Simulation summary

Li2B3N3Se (#150); r2SCAN; density: 2.29 g/cm³; energy above competing phases: 74 meV/atom; cohesive energy: 5.61 eV/atom